Task: estimate the DFT-r2SCAN result for orthorhombic Ru7RhGe12 [P2_12_12, orthorhombic].
Answer: density 9.17 g/cm³, energy above competing phases 19 meV/atom, cohesive energy 5.13 eV/atom and states at Fermi level 0.28 per eV per atom

Task: estimate the DFT-r2SCAN result for the (0 0 1) tetragonal CsSc3Pt2Sn surface [I4/mmm, tetragonal].
Answer: surface energy 0.1 J/m²

Q: What does DFT-r2SCAN give for Na2SrO2 [P-3m1] (elements: metals)?
A: The energy of the cheapest swap of two unlike atoms is 1.22 eV.

Task: estimate the DFT-r2SCAN result for hexagonal TaNb2N3 [P-62m, hexagonal].
Answer: formation energy -1.3 eV per atom

Q: What does r2SCAN+rVV10 give for orthorhombic ordered HfPtSn0.5Ge0.5 [Pmn2_1, orthorhombic]?
A: The calculated band gap is 0.0 eV.

Task: estimate the DFT-r2SCAN result for Ni4Sn3Sb9 [Cm].
Answer: net magnetic moment 0.0 μB per atom

Task: estimate the DFT-r2SCAN result for orthorhombic Sr2NiO4 [Cmce, orthorhombic].
Answer: volume 13 Å³ per atom

Q: What does r2SCAN+U give for monoclinic Ba2Cu(AsO4)2 [C2/m, monoclinic]?
A: The bulk modulus is 59 GPa.

Q: What does RPBE give for the (1 0 0) monoclinic TaRuTe4 surface [C2/m, monoclinic] (slab: large)?
A: The adsorption energy of H by RPBE is 0.55 eV, the adsorption energy of CO by RPBE is -0.01 eV and the adsorption energy of H less that of CO by RPBE is 0.56 eV.

Q: What does DFT-r2SCAN give for orthorhombic TlCu3Te3 [Cmcm, orthorhombic]?
A: The formation energy is -0.1 eV per atom.

Task: estimate the r2SCAN+rVV10 result for Gd2BiO2 [I4/mmm].
Answer: volume 21 Å³ per atom

Task: estimate the DFT-HSE06 result for Gd2Mo3O12 [C2/c].
Answer: calculated least direct gap 4.99 eV, density 5.52 g/cm³ and energy above competing phases 28 meV/atom
Experimentally, Gd2Mo3O12 (phase not stated) has a density of 4.6 g/cm³.